Crystal, Space group, Functional, Computed VBM–CBM gap [eV]
Hf2RuZn, "Fm-3m, no. 225", HSE06, 0.00
Ba2Sr2P2O, "I4/mmm, no. 139", evGW0@r²SCAN, 1.44